Computed values

A Pt_i center in cubic GaSb was studied in DD-RSH-CAM (remark: this charge state isn't settled), where its distance from the Pt atom to its nearest neighbour, Ga (charge +1) equals 2.54 Å.